Task: estimate the DFT (r2SCAN) result for VLi₇N₄ in #137.
Answer: bulk modulus 83 GPa

Task: estimate the DFT (r2SCAN) result for ZrCo2RuB in P4/mmm.
Answer: field gradient Vzz (Zr) 3.72 ×10²¹ V/m², field gradient's asymmetry (Zr) 0.00, quadrupole coupling size (Zr) 15.8 MHz, highest NQR line (Zr) 4.75 MHz, field gradient Vzz (Co) -4.34 ×10²¹ V/m² and field gradient's asymmetry (Co) 0.18

Q: What does DFT (r2SCAN) give for the 119Sn Mössbauer spectrum of SnPd₆B₂ in #12?
A: The isomer shift against CaSnO3 or SnO2 (Sn) is 1.87 mm/s, the quadrupole splitting (Sn) is -1.51 mm/s, the field gradient Vzz (Sn) is 17.4 ×10²¹ V/m² and the field gradient's asymmetry (Sn) is 0.52.

Task: estimate the hybrid DFT (HSE06) result for IrRaK₂O₄ in #119.
Answer: theoretical band gap 2.3 eV